First-principles data

We ran rev-vdW-DF2 on adsorbed CHCHCHCHCHCHCHCH on Cu(111) and found that its closest C(ads)–Cu(surf) contact is 1.99 Å and its largest C-C bond length inside the adsorbate is 1.45 Å.